DFT results

[HSE] Ba2TaSbO6 in R3: enthalpy of formation = -2.56 eV per atom
[r²SCAN] Na₂TmTl₅ in No. 123: enthalpy of formation = -0.17 eV per atom